Calculated properties

formula & space group & system & method & result \\
\hline
VHfCN & R3m & -0.75% uniaxial strain along [1-100] & PBEsol & mean density of states in a window of roughly ±0.2 eV centred on EF 0.432 states/eV per atom; mean Fermi speed 4.135 10⁵ m/s; E(ε) − E(0) 0.836 meV per atom; uniaxial stress (+ tensile, − compressive) -3.459 GPa \\
LaPd4Zn & P-6m2 & - & HSE06 & mean density of states in a window of roughly ±0.2 eV centred on EF 0.249 states/eV per atom \\
rhombohedral Ca1 O6 Pb2 Ru1 & R-3, No. 148 & - & r2SCAN+rVV10 & mean density of states in a window of roughly ±0.2 eV centred on EF 0.204 states/eV per atom; degree of spin polarisation around EF 97.39 %; largest local spin magnetic moment μ_spin 1.339 μ_B \\
rhombohedral Au3 Cu2 & R-3m, No. 166 & - & r2SCAN & mean density of states in a window of roughly ±0.2 eV centred on EF 0.289 states/eV per atom; VRH shear modulus G 22.52 GPa; E_VRH 64.34 GPa; C11 199.0 GPa; C12 144.7 GPa; C13 123.4 GPa \\
tetragonal Ba2 Ir1 O4 & I4/mmm, No. 139 & - & PBEsol & mean density of states in a window of roughly ±0.2 eV centred on EF 0.523 states/eV per atom \\
TaAl & P4/mmm & on the lattice of TaRu & LDA & mean density of states in a window of roughly ±0.2 eV centred on EF 0.704 states/eV per atom; mean Fermi speed 5.106 10⁵ m/s \\
cubic Ga1 Pd1 Rh1 Ti1 & F-43m, No. 216 & lattice fixed to that of MnRhPdGa & PBEsol & mean density of states in a window of roughly ±0.2 eV centred on EF 0.856 states/eV per atom; mean Fermi speed 2.694 10⁵ m/s; C11 193.8 GPa; C12 255.7 GPa; C44 92.57 GPa \\
trigonal Pt2 S6 V1 & P-3m1, No. 164 & P = 8 GPa & LDA & mean density of states in a window of roughly ±0.2 eV centred on EF 0.341 states/eV per atom; degree of spin polarisation around EF 43.46 %; largest local spin magnetic moment μ_spin 1.098 μ_B; E_MAE (easy axis > 0) 0.018 meV per atom; volumetric magnetocrystalline anisotropy Kmc (positive for easy axis, negative for easy plane) 0.178 MJ/m³; orbital moment of the most magnetic element -0.025 μ_B \\